Ba2SrHf3O9 (space group P2/m), neutral V_Ba defect, 30-atom cell, from the pure elements by PBEsol => formation energy E_f 8.8 eV
BiSb3SeTe5 (space group Cm), neutral V_Te defect (site 3 of 5), 30-atom cell, from the pure elements by r2SCAN+rVV10 => formation energy E_f 1.5 eV
Sn2PtS3Se3 (space group Cm), neutral V_Se defect (site 1 of 3), 36-atom cell, from the pure elements by r2SCAN+rVV10 => formation energy E_f 1.9 eV
lithium peroxide (LiO) (space group P-62m), neutral V_Li defect (site 1 of 2), 36-atom cell, Li-rich by WC => formation energy E_f 3.4 eV
alpha-tin monoxide (space group P4/nmm), neutral V_O defect, under +0.5% of biaxial strain in the (001) plane, 32-atom cell, O-rich by optB86b-vdW (remark: doubtful: it includes the strain energy of another functional's geometry) => formation energy E_f 4.2 eV
Ge4STe3 (space group Pm), neutral V_Ge defect (site 3 of 4), 32-atom cell, from the pure elements by PBE => formation energy E_f 0.8 eV
RuPdSi4 (space group R-3m), neutral V_Ru defect, 24-atom cell, from the pure elements by PBE => formation energy E_f 1.6 eV
ε-iron monosilicide, neutral Li_i defect, 32-atom cell, Si-rich by PBE => formation energy E_f 3.7 eV
MgZnO2 (space group Cm), neutral V_O defect (site 5 of 8), 32-atom cell, from the pure elements by SevenNet-0 (machine-learned potential) => formation energy E_f 5.5 eV
CaCdBi4O12 (space group Pm), neutral O vacancy (site 2 of 8), 36-atom cell, from the pure elements by MACE-MPA-0 (machine-learned potential) => formation energy E_f 0.7 eV
NaPd3O4 (space group Pm-3n), neutral Na_Pd defect, 32-atom cell, from the pure elements by PBEsol (remark: doubtful: it includes the strain energy of another functional's geometry) => formation energy E_f -0.1 eV
CuAu-ordered Ga2PAs, neutral As_Ga defect, 32-atom cell, from the pure elements by PW91 (remark: doubtful: it includes the strain energy of another functional's geometry) => formation energy E_f 2.5 eV
zinc metastannate (ZnSnO3) (space group R32), neutral V_Zn defect, 40-atom cell, from the pure elements by r2SCAN => formation energy E_f 6.4 eV
In2GaSbAs2 (space group P3m1), neutral In_i defect, 24-atom cell, from the pure elements by MACE-MPA-0 (machine-learned potential) => formation energy E_f 1.7 eV
Co3NiSi8 (space group Cmmm), neutral Si_Co defect (site 1 of 2), 24-atom cell, from the pure elements by SevenNet-0 (machine-learned potential) => formation energy E_f 2.5 eV
CuPt-ordered Ga2AsSb (space group R3m), neutral As vacancy, 28-atom cell, from the pure elements by PBE+D3(BJ) (remark: doubtful: it includes the strain energy of another functional's geometry) => formation energy E_f 2.6 eV
WMoN2 (space group P3m1), neutral V_N defect (site 2 of 4), 32-atom cell, from the pure elements by PBEsol (remark: doubtful: it includes the strain energy of another functional's geometry) => formation energy E_f 2.3 eV
zirconium silicon sulfide (ZrSiS) (space group P4/nmm), neutral V_S defect, 24-atom cell, from the pure elements by r2SCAN => formation energy E_f 3.8 eV
palladium diselenide (PdSe2) (space group Pbca), neutral Se_Pd defect, 24-atom cell, Se-rich by r2SCAN (remark: doubtful: it includes the strain energy of another functional's geometry) => formation energy E_f 1.7 eV
CrMoN2 (space group P3m1), neutral N vacancy (site 1 of 4), 32-atom cell, from the pure elements by PBE (remark: doubtful: it includes the strain energy of another functional's geometry) => formation energy E_f 0.9 eV
ZrTiN2 (space group R-3m), neutral V_Ti defect, 28-atom cell, from the pure elements by TPSS (remark: doubtful: it includes the strain energy of another functional's geometry) => formation energy E_f 3.3 eV
Y2PtZn (space group P4/mmm), neutral O_i defect, 32-atom cell, from the pure elements by PBE => formation energy E_f -4.0 eV
HfTa2Nb2C5 (space group Cm), neutral V_Nb defect (site 2 of 2), 30-atom cell, from the pure elements by r2SCAN+SOC (remark: doubtful: it includes the strain energy of another functional's geometry) => formation energy E_f 4.6 eV
GaB4P5 (space group Cm), neutral Ga_P defect (site 1 of 5), 30-atom cell, from the pure elements by PBE (remark: doubtful: it includes the strain energy of another functional's geometry) => formation energy E_f 2.4 eV
In2AlN3 (space group P3m1), neutral V_N defect (site 2 of 6), 48-atom cell, from the pure elements by PBE => formation energy E_f 3.0 eV
HfZrSi2O8 (space group I-4m2), neutral H_i defect, 36-atom cell, from the pure elements by PET-OMat-S (machine-learned potential) => formation energy E_f 0.9 eV
La4InSnGe4 (space group P4/m), neutral La vacancy, 30-atom cell, from the pure elements by optB88-vdW (remark: doubtful: it includes the strain energy of another functional's geometry) => formation energy E_f 3.2 eV
HgZnS2 (space group P3m1), neutral Zn-on-Hg antisite, 36-atom cell, from the pure elements by r2SCAN => formation energy E_f -1.7 eV
PtCuAl4 (space group P4/mmm), neutral H interstitial, 24-atom cell, from the pure elements by MACE-MPA-0 (machine-learned potential) => formation energy E_f 0.4 eV
ZrBeSi (space group P6_3/mmc), neutral V_Si defect, 24-atom cell, from the pure elements by SevenNet-l3i5 (machine-learned potential) => formation energy E_f 2.6 eV
Ti6CN5 (space group Cmmm), neutral B_i defect, 24-atom cell, from the pure elements by PET-OMAD-S (machine-learned potential) => formation energy E_f 4.5 eV
TiSn3S7Se (space group Cm), neutral Se_Sn defect (next to 6 S), 24-atom cell, from the pure elements by PET-OMAD-S+D3(BJ) (machine-learned potential) => formation energy E_f 1.9 eV